Calculated properties

[r²SCAN] titanium manganese silicide (TiMnSi2) [Pbam, #55], (021)-oriented surface: E_vac − E_F = 4.58 eV
[r²SCAN] BaLuGaTaN3 [Cmcm]: average volume per atom = 17.1 Å³/atom
[r²SCAN] intermetallic LuNiIn2 [Cmcm, #63]: formation energy per atom = -0.48 eV atom⁻¹
[HSE] rubidium bismuth selenide (Rb3BiSe3) [R3m, #160]: computed band gap = 2.25 eV
[r²SCAN] intermetallic Ta3Re2 [I4/mmm, #139], (107)-oriented surface: surface energy γ = 3.40 J m⁻²
[HSE] beta-GaO(OH): magnetic moment per atom = 0.00 μB per atom
[r²SCAN] intermetallic La2OsPtAl2 [Pmc21, #26]: computed band gap = 0.00 eV
[r²SCAN] lutetium hafnium tantalum nitride (LuHfTaN4) [Cmc21, #36]: formation energy per atom = -1.73 eV atom⁻¹
[r²SCAN] scandium sulfide (Sc29S35) [R-3, #148]: density = 3.23 g cm⁻³, E_hull (compound itself excluded from the hull) = 86 meV per atom, E_coh = 5.57 eV atom⁻¹, total density of states (TDOS) at E_F = 0.39 per eV per atom
[r2SCAN+rVV10] 2H-LiNbS2: density = 4.34 g cm⁻³, E_hull (compound itself excluded from the hull) = -66 meV per atom, E_coh = 5.16 eV atom⁻¹
[r²SCAN] intermetallic TiPd12 [Im-3, #204]: density = 10.98 g cm⁻³, E_hull (compound itself excluded from the hull) = 98 meV per atom, E_coh = 4.29 eV atom⁻¹, total density of states (TDOS) at E_F = 1.34 per eV per atom
[r²SCAN] orthorhombic YAlO3: mean specific surface energy of the Wulff polyhedron = 1.70 J m⁻², fractional area of the dominant set of symmetry-equivalent faces on the Wulff polyhedron = 52 %, Wulff shape flatness = 1.02, elongation of the crystal's equilibrium form = 1.06, Wulff shape sphericity Ψ = 0.94, ΔE_f (5 nm particle) = -3.500 eV atom⁻¹
[r2SCAN+rVV10] potassium zinc selenide (K2Zn21Se22) [Pm, #6]: density = 5.14 g cm⁻³, E_hull (compound itself excluded from the hull) = 27 meV per atom, E_coh = 2.99 eV atom⁻¹
[BEEF-vdW, on RPBE's structures] cesium ruthenium iridium arsenide (CsRuIr2As3) [C2, #5], (001)-oriented surface (remark: relaxed again to a volume 8% larger than its try's): BEEF-vdW-computed energy of adsorption for CO = -0.30 eV
[r²SCAN] SrLaMgTaO6 [Pc, #7]: K_0 = 149 GPa
[HSE] barium lanthanum silver telluride (BaLaAgTe3) [Cmcm, #63]: computed band gap = 1.57 eV